DFT results

Formula, Space group, Case, Functional, Remark, Result
MgZn3Se4, P-43m, "Li on Mg's site, an ordered alloy", r²SCAN, -, unpaired electron number in the q = 0 state 1; unpaired electron number in the q = -1 state 0.0
ordered In0.25Al0.75As, P-43m, "point defect Pt_Al, atomically ordered alloy", r²SCAN, the spin is unsure, "unpaired electron number in the q = +1 state 0.0; unpaired electron number in the q = 0 state 1; unpaired electron number in the q = -2 state 1; local magnetic moment on the Pt atom in charge state -2, within its PAW sphere 0.36 Bohr magnetons"
Ta3N5, Cmcm, "Pd on Ta's site, on the 4c site with 6 N neighbours at a mean 2.08 Å", r²SCAN, a lower state may be missing; the spin is unsure, "unpaired electron number in the q = -1 state 0.0; unpaired electron number in the q = -2 state 1; unpaired electron number in the q = -3 state 0.0; unpaired electron number in the q = -5 state 0.0; local magnetic moment on the Pd atom in charge state -2, within its PAW sphere 0.47 Bohr magnetons"
ordered Mg0.5Zn0.5O, Pmc21, "point defect N_i, atomically ordered alloy", r²SCAN, the spin is unsure; a lower state may be missing, "unpaired electron number in the q = +3 state 0.0; unpaired electron number in the q = +2 state 1; unpaired electron number in the q = +1 state 2; unpaired electron number in the q = 0 state 1; unpaired electron number in the q = -1 state 0.0; local magnetic moment on the N atom in charge state +1, within its PAW sphere 0.82 Bohr magnetons"
B-niobium(V) oxide, -, point defect K_i, r²SCAN, a lower state may be missing, unpaired electron number in the q = +1 state 0.0; unpaired electron number in the q = 0 state 1
cubic STO, -, point defect W_i, r²SCAN, the spin is unsure; a lower state may be missing, unpaired electron number in the q = +3 state 1